First-principles data

Task: estimate the TM result for SrRh2B2N (I4/mmm).
Answer: volume 12.5 Å³/atom

Task: estimate the AM05 result for YNiIn2 (Cmcm).
Answer: formation energy -0.44 eV/atom

Q: What does PET-MAD-S 1.6 (machine-learned potential) give for ZrTiZnGa (I-4m2)?
A: The lowest optical phonon at the zone centre (negative if imaginary) is 142.0 cm⁻¹.

Q: What does r2SCAN+rVV10 give for V4NiPd (Cmmm) (+1.5% biaxial strain in the (001) plane)?
A: The volume is 12.9 Å³/atom.